Calculated properties

With harmonic transition-state theory on RPBE//rev-vdW-DF2, we obtain for H2_ad → 2 H_ad on Mo(110) with a preadsorbed I layer of 6.2 atoms nm⁻² (A = 1.12 nm²) a log10 k_b (s⁻¹ per site, unit coverages) at 300 °C of 5.0 and a decadic logarithm of the reactive sticking coefficient at 300 °C in the absence of blocking by the layer of -3.1.

With PBEsol, we obtain for the band of the antisymmetric deformation of CH3 bonded to Si (6 modes per cell) at the reacting site before the step O-SiMe3* + MoO2Cl2 → O-MoO2Cl* + SiMe3Cl (earlier: SiMe3(NMe2) binds at O-H and loses NMe2 as HNMe2) on OH-terminated α-cristobalite SiO2(101) with 4.9 single Si-OH groups per nm² (simulation cell of 1.6 nm²) (remark: not checked against measurements; rough, from few k-points) an infrared intensity per cell, sum of the two in-plane polarizations of 6.3 km/mol.

With PBE0-D3(BJ)/SMD//B3LYP-D4 with 12 explicit outer waters, we obtain for the aqueous equilibrium [Pt(C3H2O4)(H2O)2] ⇌ [Pt(C3H2O4)(OH)(H2O)]⁻ + H⁺ (ligand, in any protonation state: malonate) (remark: the same calculation in ωB97M-V/SMD missed its lab check; the method's mean absolute error on like measurements is 2.2 log units) a dissociation constant (pKa, 25 °C) of 5.3.

With PBE0-D3(BJ) on r2SCAN+rVV10 geometries, we obtain for one N2 molecule in La2Si2O7 (amorphous) (energetically preferred site in one glass model, centered 2.28 Å from the nearest atom of the unperturbed network, closest approach N–O at 2.63 Å) (remark: not checked against measurements; a learned potential made the glass; bonds of the glass change) an incorporation energy relative to the isolated gas species (negative if bound) of 0.43 eV.

With transition-state theory with Eckart tunneling on ωB97M-V//ωB97X-D3(BJ), we obtain for the exchange reaction TiH(CH3)Cl2(g) + SiH4(g) → TiH2(CH3)Cl(g) + SiH3Cl(g) (remark: not checked against measurements) a log10 k_HPL at 100 °C (k in cm³/molecule/s) of -28.0, a log10 k_HPL at 200 °C (k in cm³/molecule/s) of -24.9, a log10 k_HPL at 300 °C (k in cm³/molecule/s) of -22.9 and a log10 k_HPL at 400 °C (k in cm³/molecule/s) of -21.5.

Calculations on Eu-substituted polar orthorhombic HfO2 with Eu on 6.25% of cation sites and 1.56% of the O sites vacant to compensate it (zero stress, single Hf30Eu2O63 SQS cell, homogeneous polarization switching with polar and spacer layers interchanged) with r2SCAN+rVV10 (remark: another path to the same state is lower; 4f levels left out) yield an average volume per cation in the transition-state structure of 35.57 Å3 and a computed band gap (at the transition state) of 3.96 eV.

With r2SCAN molecular dynamics, we obtain for the recoil ejection of H from the surface of rearranged form of amorphous InGaZnO4 with OH (kick along the outward normal to the H atom, which has 1 H-O bond to the surface and is outermost, 1.16 nm² cell at 0 K, one trajectory after a recoil of 6.049 eV) (remark: a learned potential made the glass) a m(H) within the atomic spheres at t = 1.67 fs of 0.00 Bohr magnetons, a m(H) within the atomic spheres at t = 3.85 fs of 0.00 Bohr magnetons, a m(H) within the atomic spheres at t = 7.53 fs of 0.31 Bohr magnetons and a m(H) within the atomic spheres at t = 15.1 fs of 0.38 Bohr magnetons.

Calculations on one Cl2 molecule in organosilica glass (SiCOH) with equimolar CH3 and Si (model composition Si22C22O33H66) (bottleneck geometry for a single cell: centre to nearest atom of the empty glass 1.33 Å, shortest guest–glass separation Cl···H 2.53 Å) with r2SCAN+rVV10 (remark: the glass is a bond-switching model; for the intact gas, which may also react with the glass; a lower path may be missing) yield a diffusion jump length λ of 3.8 Å, a maximum net displacement of a glass atom in the jump over the barrier of 3.6 Å, a diffusion barrier of that individual hop from its less stable site, with coarser settings of 0.18 eV and a single-hop migration barrier from the deeper site (coarser settings) of 0.81 eV.

With r2SCAN+rVV10, we obtain for a free-standing (010) film of 9 cation layers cut from β (C2/m) Ga2O3 (indexed on a 12.2 × 3.0 × 5.8 Å cell, bare) (remark: not checked against measurements) a layer-resolved ECoN averaged over both slab faces, cation layer 1 from the surface of 4.3.

With HSE06 on r2SCAN+rVV10 geometries, we obtain for nonpolar layered hexagonal ZnO in which the layers are held flat, sodium substitutes for 8.33% of the cations and 4.17% of the oxygen sites are left empty to compensate (fully relaxed, single Zn44Na4O46 SQS) (remark: not checked against measurements) a highest occupied level relative to that of the wurtzite phase, aligned at the anions of -0.03 eV and a conduction band edge position relative to the wurtzite conduction band edge, aligned at the anions of -0.12 eV.

With PBEsol ΔSCF on r2SCAN+rVV10 geometries, we obtain for a C atom (in C5MoO5; bonded to O and Mo, and to 3 Ta of the surface; one of 3 alike) of the adsorbed product of the step Mo(CO)6 → Mo(CO)5* + CO* on adsorbate-free Ta(110) (coverage = 0.81/nm2) (remark: its lab check passed, but had no case like this; the product may have lower forms) an E_B(C 1s) (E_F = 0, calibrated to one experimental line) of 284.65 eV.

Calculations on the Rh(211) surface reaction Rh(cyclo[CCH2CH2CHCHCH2CH2CH])* → Rh* + cyclo[CCH2CH2CHCHCH2CH2CH]* in the presence of 15.0 O per nm² (A = 1.07 nm²) with harmonic transition-state theory on RPBE//rev-vdW-DF2 (remark: the surface itself rearranges; the search may have missed a lower arrangement of the layer; a lower path may have been missed; only an estimate, as no saddle converged) yield a lg(k_fwd/s⁻¹) at 200 °C of -3.6, a lg(k_fwd/s⁻¹) at 300 °C of -0.6 and a lg(k_fwd/s⁻¹) at 400 °C of 1.5.

With optB88-vdW//rev-vdW-DF2, we obtain for the reaction 5 Ti(CH3CH(CH3)O)4(g) + 6 Si2Cl6(g) → Ti5Si3(s) + 9 SiCl4(g) + 20 CH3C(CH3)O(g) + 10 H2(g) (remark: this method missed its lab check, putting depositions too far uphill) a ΔE_elec of reaction of 31.10 eV, a reaction free energy at 200 °C with each gas at 1 bar of 7.21 eV, a reaction free energy at 300 °C with each gas at 1 bar of 3.01 eV and a reaction free energy at 400 °C with each gas at 1 bar of -1.17 eV.

Calculations on Sr-substituted polar orthorhombic Hf0.25Zr0.75O2 with Sr on 6.25% of cation sites and 3.12% of the O sites vacant to compensate it (σ = 0, Zr23Hf7Sr2O62 SQS (one configuration), monodomain, direction 1 = longest axis, direction 3 = +P defined from the fluorite structure) with r²SCAN (remark: not checked against measurements) yield a stiffness tensor element c44 of 82 GPa, a stiffness tensor element c55 of 69 GPa and a stiffness tensor element c66 of 97 GPa.

With r2SCAN+rVV10, we obtain for a theta-Al2O3 (010) slab model (space group C2/m, 7 cation layers, no substrate) (orientation given in the axes of a 11.8 × 2.9 × 5.6 Å cell, both faces clean) (remark: not checked against measurements) a surface energy σ (mean of both faces) of 2.15 J m-2.

Calculations on a surface Cu atom (bonded to 8 Cu, and to O of the adsorbate; 0.1 Å above the adsorbate-free surface's top heavy atom; one of 2 alike) beside intact adsorbed H2O2 on adsorbate-free Cu(100) (coverage = 0.99/nm2) with r2SCAN+rVV10 (remark: at best metastable, as a reacted form is lower) yield a lower end of the Cu–Cu bond-length range of 2.49 Å, a length of the longest copper–copper bond of 2.63 Å and a length of the Cu-O bond to the adsorbed species of 2.19 Å.

With HSE06, we obtain for Mn on Ga's site next to a vacancy of Ga in wurtzite GaN (space group P63mc) (charge -3, spin 2, about Cs symmetry, nucleus: Ga with 4 N at 1.93 to 1.96 Å, 3.27 Å from the atom with the most spin, mean of 2 alike) (remark: may be spin-contaminated) a nuclear quadrupole coupling constant (NQCC) of gallium-69 of -7.64 MHz, a η_EFG of 0.30, an atomic spin population (Voronoi partitioning) of 0.006 electrons, an atomic s spin population ρ_s (PAW sphere) of 0.002 electrons, a local p-channel spin population (PAW-sphere projection) of 0.003 electrons and a d-orbital spin population in the atom's PAW sphere of 0.001 electrons.

Calculations on SiH3N(CH3)2* dissociation to SiH2N(CH3)2* and H* on Mo/Si-terminated t-MoSi2(110) with optB88-vdW//rev-vdW-DF2 (remark: not checked against measurements) yield an energy of reaction with all species adsorbed separately of -0.10 eV.

With r2SCAN on HSE06 geometries, we obtain for Mg on C's site next to S on C's site in C (space group Fd-3m) (charge +1, spin 1/2, about C3v symmetry, nucleus: C with 4 C at 1.50 to 1.55 Å, 2.4 Å from the atom with the most spin, mean of 3 alike) (remark: in a test radical the isotropic part was over 25% off the all-electron value) a ¹³C isotropic hyperfine parameter a_iso of 5.82 MHz and a b(¹³C) (where A∥ = a + 2b) of 1.62 MHz.

Calculations on a Ge dopant on a Se site in cubic Zn4SeS3 (space group P-43m) (chemically ordered alloy) with r²SCAN (remark: a lower state may be missing; the spin is unsure) yield a N_unpaired (q = +4) of 0.0.

Calculations on the complex formed by a La dopant on a Hf site and H in an interstitial position in ferroelectric orthorhombic HfO2 (ground-state structure at each charge state q) with HSE06 (remark: not checked against measurements) yield a ΔE_f (q = -2, E_F = E_VBM) at a hydrostatic volume change ΔV/V_0 = -1.5% of 345 meV, a ΔE_f (q = -2, E_F = E_VBM) at a hydrostatic volume change ΔV/V_0 = +1.5% of -323 meV, a change in defect formation energy at -2% biaxial strain in the (001) plane for charge state -2, with the Fermi level at the VBM of 392 meV, a change in defect formation energy at +2% biaxial strain in the (001) plane for charge state -2, with the Fermi level at the VBM of -406 meV, a ΔE_f (q = -2, E_F = E_VBM) at -1% strain under uniaxial stress along [100] of 38 meV and a ΔE_f (q = -2, E_F = E_VBM) at +1% strain under uniaxial stress along [100] of -39 meV.

With r²SCAN, we obtain for a Ga atom (bonded to 4 O at 1.83 to 1.88 Å) (the lower in coupling of 2 such) in amorphous In-Ga-Zn-O (In:Ga:Zn = 2:3:1) (quenched structure 5, no defects) (remark: such values missed their lab check; a learned potential made the glass) a ⁷¹Ga NMR quadrupolar coupling parameter C_Q of -15.0 MHz and a quadrupolar asymmetry of 0.66.

With LAK with a full core hole on r2SCAN geometries, we obtain for an O atom (neighbours Zn at 1.91 Å (which has 4 O), In at 2.16 Å (5 O), In at 2.24 Å (6 O), In at 2.33 Å (6 O)) in amorphous In-Ga-Zn-O (In:Ga:Zn = 3:2:1) (quenched, defect-free, sample ID 2, 1 eV broadening applied, energy calibrant: measured ZnO peak) (remark: such values missed their lab check; a learned potential made the glass) an O K-edge onset energy (σ = 0.25 Mb) of 531.93 eV, an intensity-weighted mean energy of the O K-edge absorption (528–548 eV) of 538.25 eV, a X-ray absorption peak energy E_p (O K edge, 1st of 2 peaks) of 533.6 eV and an O K-edge absorption peak energy (2nd of 2 peaks) of 538.3 eV.

With detailed balance with unit sticking on r2SCAN+rVV10//rev-vdW-DF2, we obtain for MeCpH adsorbed on Si-terminated HfSi(210) (axes b < c < a) (MeCpH: 1-methylcyclopentadiene) (remark: the same calculation in rev-vdW-DF2 missed its lab check on binding energies) a log₁₀ of the desorption rate coefficient in s⁻¹ at 200 °C of 4.6, a log₁₀ of the desorption rate coefficient in s⁻¹ at 300 °C of 7.0 and a log₁₀ of the desorption rate coefficient in s⁻¹ at 400 °C of 8.6.

With r2SCAN+rVV10, we obtain for a shorted capacitor of polar (Pca21) ZrO2 (111) between Ru(0001) electrodes (6 cation planes thick, hcp Ru strained to fit the film, abrupt single-domain model, polarization counted from cubic fluorite, with 1/2 O removed and 1/2 N added for each outermost cation at its top interface, polarized away from the top interface, at the interface that the polarization points toward) (remark: not checked against measurements) a distance between the film's outermost cation plane and the first electrode plane of 2.79 Å, a buckling of the first electrode layer of 0.15 Å, an area-normalized Bader charge of the adjacent half-electrode of -0.77 e/nm², a ⟨q_Bader⟩ of the film's outermost O atoms of -1.28 e and a max. height of film O above the film's terminating cation layer of 0.79 Å.

With r²SCAN, we obtain for a Ga atom (bonded to 4 O; 3.26 Å from the defect) at an O vacancy holding two H (charge 0; as two H on metals; the missing O was bonded to 3 Ga; nearest metals Ga at 1.7 Å, Ga at 1.9 Å, Ga at 2.0 Å, Ga at 3.2 Å and Zn at 3.2 Å) in amorphous Ga-Zn mixed oxide with a molar Ga-to-Zn ratio of 5:1 (remark: not checked against measurements; a learned potential made the glass; includes a lasting rearrangement of the glass; with the core hole its sign may differ) an initial-state Ga 1s binding energy relative to the average for gallium in the defect-free film of 0.37 eV and an initial-state chemical shift of the Ga 1s XPS binding energy from the same atom's defect-free value of 0.00 eV.

With r²SCAN, we obtain for a Zn atom (neighbours O at 2.03, 2.05, 2.07, 2.09 and 2.19 Å; nearest metal In at 2.85 Å) in amorphous In-Ga-Zn oxide (In:Ga:Zn = 2:1:3) (defect-free, quenched sample 6) (remark: not checked against measurements; a learned potential made the glass) an initial-state Zn 1s binding energy relative to the average for zinc in the defect-free film of -0.04 eV.

Calculations on the complex formed by a B dopant on a Si site and a C dopant on a N site in beta-Si3N4 (space group P63/m) (N site surrounded by 3 Si atoms averaging 1.73 Å away, m_tot(q = +2) = 0 μB, m_tot(q = +1) = 1 μB) with HISS (remark: such values missed their lab check) yield a 0 K emission peak width (FWHM) for capture of a CBM electron by the +2 charge state of 0.61 eV.

With HSE06, we obtain for an In vacancy near the interface of Al2O3 on an In-terminated InP(001) surface (interface 1, upper (001) surface of InP, cation-terminated, adjoining Al2O3: site 6.5 Å within InP, bonded to 4 P) (remark: one site in one model; a metastable level; the defect moves or rebonds away from this site; this method missed its lab check; includes rebonding) a vertical charge transition level above the InP VBM (charge -2 → -1) of 0.44 eV, a lattice relaxation energy following the vertical -2 → -1 transition of 0.53 eV and a mass-weighted atomic displacement on charge capture or emission, ΔQ (-1/-2) of 16.9 amu^½ Å.

Calculations on a Ga atom (bonded to 4 O; 3.40 Å from the defect) at an O vacancy with one H 2.5 Å away (charge -1; as H on metal; the missing O was bonded to 3 In and 1 Ga; the metals nearest to the vacant site are Ga at 1.6 Å, In at 2.1 Å, In at 2.2 Å, In at 2.4 Å and In at 3.6 Å) in amorphous In-Ga-Zn oxide (In:Ga:Zn = 10:1:1) with HSE06 on r2SCAN geometries (remark: such values missed their lab check; a learned potential made the glass; the structure isn't a minimum in HSE06; metals trap two of the electrons, and in HSE06 such forms are almost never as stable as charge +1) yield a ⁷¹Ga NMR quadrupolar coupling parameter C_Q of 13.5 MHz.

With binary-encounter-Bethe (BEB) theory on G0W0 levels//ωB97X-D3(BJ), we obtain for gaseous RhCp(vtms) (name: (cyclopentadienyl)(vinyltrimethylsilane)rhodium) (remark: not checked against measurements) an electron-impact total ionization cross section (TICS) at 50 eV of 38.1 Å², an electron-impact total ionization cross section (TICS) at 70 eV of 39.5 Å², an electron-impact total ionization cross section (TICS) at 100 eV of 38.0 Å², an electron-impact total ionization cross section (TICS) at 200 eV of 29.7 Å², an electron-impact total ionization cross section (TICS) at 500 eV of 17.3 Å² and an electron-impact total ionization cross section (TICS) at 1000 eV of 10.4 Å².

With PBEsol, we obtain for Ni hopping between interstitial positions in InP (path: the lowest for long-range travel, charge 0) (remark: the same calculation in r2SCAN missed its lab check) a lowest eigenvalue of the saddle-point elastic dipole tensor relative to the orientation-averaged ground state (positive for lattice expansion) of -3.0 eV, a middle eigenvalue of ΔP = P_saddle − ⟨P_ground state⟩, with ⟨ ⟩ the average over orientations (positive for lattice expansion) of -2.7 eV and a max. principal value of the migration dipole tensor, transition state minus orientational average of the ground state (> 0 for expansion) of 4.0 eV.